Computed values

1. Ni₆Sb (P4/mmm, No. 123), neutral Ni-site vacancy (site 2 of 3), 28-atom simulation cell: r²SCAN DOS within ~0.4 eV of E_F 0.959 states/eV per atom, spin polarization P close to the Fermi level -55.46 %, net magnetic moment of the simulation cell (spin only) 11.12 μB, largest atomic spin magnetic moment 0.914 μB
2. Zr₃PtNiAuZn₃ (P3, No. 143): GGA-PBEsol DOS within ~0.4 eV of E_F 0.606 states/eV per atom
3. URu₂Si₂ (C2/m, No. 12), U-site Zr, 1 out of 6: HISS DOS within ~0.4 eV of E_F 0.293 states/eV per atom, spin polarization P close to the Fermi level 0.85 %, net magnetic moment of the simulation cell (spin only) 2.072 μB, largest atomic spin magnetic moment 1.961 μB
4. Ru2CoNi (Pmmm): AM05 DOS within ~0.4 eV of E_F 1.380 states/eV per atom, spin polarization P close to the Fermi level -3.86 %, largest atomic spin magnetic moment 0.824 μB
5. La₂Au₄AgGa₃ (C222, No. 21), Au-site Co (site 2 of 3), 1 out of 12: GGA-PBEsol DOS within ~0.4 eV of E_F 0.589 states/eV per atom, spin polarization P close to the Fermi level -0.96 %, net magnetic moment of the simulation cell (spin only) 0.723 μB, largest atomic spin magnetic moment 0.788 μB
6. La₃Pt₃Ge (P1̄, No. 2): r²SCAN+rVV10 DOS within ~0.4 eV of E_F 0.704 states/eV per atom
7. CaF2-type nickel disilicide, Si-site Co, 1 out of 32: HSE DOS within ~0.4 eV of E_F 0.195 states/eV per atom
8. In₆P₂As₃Sb (P3m1, No. 156), P-site Sn (site 1 of 2), 1 out of 6: r²SCAN+SOC DOS within ~0.4 eV of E_F 0.421 states/eV per atom
9. TaPtCu₄ (F4̄3m, No. 216), Cu-site Zn, 1 out of 16: AM05 DOS within ~0.4 eV of E_F 0.412 states/eV per atom
10. TiV₂ (Fd3̄m, No. 227): r²SCAN DOS within ~0.4 eV of E_F 2.232 states/eV per atom
11. full-Heusler Co₂FeAl, Co-site Ag, 12.5% Ag-doped: BEEF-vdW DOS within ~0.4 eV of E_F 0.541 states/eV per atom, net magnetic moment of the simulation cell (spin only) 20.02 μB, largest atomic spin magnetic moment 2.812 μB
12. Ti7MoCN3 (Cm), neutral Mo interstitial, 36-atom cell: HSE DOS within ~0.4 eV of E_F 0.339 states/eV per atom
13. LiRaAgAs₂ (I4̄m2, No. 119), As-site S, 1 out of 10: HSE DOS within ~0.4 eV of E_F 0.171 states/eV per atom
14. MoPt₂Si₃ (Pmc2₁, No. 26), neutral Mo self-interstitial, 24-atom simulation cell: TM DOS within ~0.4 eV of E_F 0.304 states/eV per atom
15. Ta₂Mo₂Se₅Te₃ (P3m1, No. 156), neutral Ta self-interstitial, 36-atom simulation cell: GGA-PBEsol (remark: doubtful: the cells may differ in a second way, such as a distortion that only some of them made, so their differences needn't come from the stated change) DOS within ~0.4 eV of E_F 0.408 states/eV per atom, net magnetic moment of the simulation cell (spin only) 0.000 μB, largest atomic spin magnetic moment 0.000 μB
16. VCrFeGa (F4̄3m, No. 216), Ga-site Li, 1 out of 8: r²SCAN (remark: doubtful) DOS within ~0.4 eV of E_F 0.697 states/eV per atom, spin polarization P close to the Fermi level -4.55 %, net magnetic moment of the simulation cell (spin only) 25.09 μB, largest atomic spin magnetic moment 2.612 μB